Computed values

| Crystal | Space group | Functional | Second-order elastic constant C11 [GPa] | Second-order elastic constant C12 [GPa] | Second-order elastic constant C44 [GPa] |
|---|---|---|---|---|---|
| Tb4FeGa12 | No. 229 | r2SCAN meta-GGA | 159 | 45.7 | 54.9 |